DFT results

Crystal & System & Method & Remark & Result \\
\hline
regular Al-O bond near the interface of Al2O3 on 4H-SiC(0001) & 1.3 Å into the amorphous Al2O3 from interface 1, the Si face, (0001), of 4H-SiC against Al2O3, total charge 0, reaction: Al-O + H2 → Al-H + H-O & HSE06 + transition-state theory with a kT/h prefactor & one path at one site in one model; the bonds that change differ from those named; not checked against measurements & base-10 logarithm of the zero-point-corrected forward rate in s⁻¹ at 125 °C -1.5; base-10 logarithm of the zero-point-corrected forward rate in s⁻¹ at 400 °C 4.6; log10 of the ZPE-corrected reverse rate constant in s⁻¹ at 125 °C 9.5; log10 of the ZPE-corrected reverse rate constant in s⁻¹ at 400 °C 11.1 \\
intact Si–O bond close to the SiO2/polar-face 4H-SiC interface in model 4 & 1.4 Å into the amorphous SiO2 from interface 1, the Si face, (0001), of 4H-SiC against SiO2, total charge 0, reaction: Si-O + H2 → Si-H + H-O & r2SCAN + transition-state theory with a kT/h prefactor & one path at one site in one model; not checked against measurements & base-10 logarithm of the zero-point-corrected forward rate in s⁻¹ at 125 °C -17.6; base-10 logarithm of the zero-point-corrected forward rate in s⁻¹ at 400 °C -4.9; log10 of the ZPE-corrected reverse rate constant in s⁻¹ at 125 °C 3.2; log10 of the ZPE-corrected reverse rate constant in s⁻¹ at 400 °C 7.4 \\
Ge3≡Ge• dangling bond near the GeO2/Ge(001) interface & 0.9 Å into the Ge from interface 1, total charge 0, reaction: Ge-H + NH3 → Ge-NH2 + H2 & r2SCAN + transition-state theory with a kT/h prefactor & one path at one site in one model; a route with other bond changes is lower; an end point may not be fully relaxed; not checked against measurements & base-10 logarithm of the zero-point-corrected forward rate in s⁻¹ at 125 °C -7.8; base-10 logarithm of the zero-point-corrected forward rate in s⁻¹ at 400 °C 0.9; log10 of the ZPE-corrected reverse rate constant in s⁻¹ at 125 °C -7.1; log10 of the ZPE-corrected reverse rate constant in s⁻¹ at 400 °C 1.3 \\
vacant O site near the interface of orthorhombic-phase HfO2(100) on amorphous SiO2 & 0.3 Å into the orthorhombic HfO2 from interface 1, total charge 0, reaction: the O vacancy + H2 → 2 H on its cations & r2SCAN + transition-state theory with a kT/h prefactor & one path at one site in one model; the bonds that change differ from those named; not checked against measurements & base-10 logarithm of the zero-point-corrected forward rate in s⁻¹ at 125 °C -4.1; base-10 logarithm of the zero-point-corrected forward rate in s⁻¹ at 400 °C 3.1; log10 of the ZPE-corrected reverse rate constant in s⁻¹ at 125 °C -9.1; log10 of the ZPE-corrected reverse rate constant in s⁻¹ at 400 °C 0.1 \\
a regular O atom near the interface of SiO2 on Si0.5Ge0.5(001) strained to Si & 0.3 Å into the Si0.5Ge0.5 from interface 1, total charge +1, reaction: H in a bond of the channel → H on the interface's O & HSE06 + transition-state theory with a kT/h prefactor & one path at one site in one model; more than one step, with one saddle converged; not checked against measurements & base-10 logarithm of the zero-point-corrected forward rate in s⁻¹ at 125 °C -6.7; base-10 logarithm of the zero-point-corrected forward rate in s⁻¹ at 400 °C 1.5; log10 of the ZPE-corrected reverse rate constant in s⁻¹ at 125 °C -3.4; log10 of the ZPE-corrected reverse rate constant in s⁻¹ at 400 °C 3.5 \\
V_O near the SiO2/Si0.75Ge0.25(001) interface, Si0.75Ge0.25 strained to Si & 0.9 Å into the Si0.75Ge0.25 from interface 1, total charge 0, reaction: Si-Si + H2O → Si-OH + H-Si & HSE06 + transition-state theory with a kT/h prefactor & one path at one site in one model; the bonds that change differ from those named; the reactants have a lower arrangement; not checked against measurements & base-10 logarithm of the zero-point-corrected forward rate in s⁻¹ at 125 °C 9.5; base-10 logarithm of the zero-point-corrected forward rate in s⁻¹ at 400 °C 11.1 \\
a regular Si-O bond near the interface of amorphous Al2O3 on amorphous SiO2 & 0.4 Å into the amorphous Al2O3 from interface 1, total charge 0, reaction: among the atoms of Si-O + a free H atom, a step that breaks Al-O, Al-O and Al-O and forms Al-O and O-H & LC-ωPBE + transition-state theory with a kT/h prefactor & one path at one site in one model; a more direct path may be much lower; not checked against measurements & base-10 logarithm of the zero-point-corrected forward rate in s⁻¹ at 125 °C -14.9; base-10 logarithm of the zero-point-corrected forward rate in s⁻¹ at 400 °C -3.3; log10 of the ZPE-corrected reverse rate constant in s⁻¹ at 125 °C 2.6; log10 of the ZPE-corrected reverse rate constant in s⁻¹ at 400 °C 7.1 \\
a Si dangling bond (backed by two Si and one O) near the interface of HfO2 on Si(001) & 0.4 Å into the Si from interface 1, the upper (001) face of Si against HfO2, total charge 0, reaction: Si-H → H in one of that atom's back bonds & r2SCAN + transition-state theory with a kT/h prefactor & one path at one site in one model; the same calculation in HSE06 missed its lab check & base-10 logarithm of the zero-point-corrected forward rate in s⁻¹ at 125 °C -9.4; base-10 logarithm of the zero-point-corrected forward rate in s⁻¹ at 400 °C -0.1 \\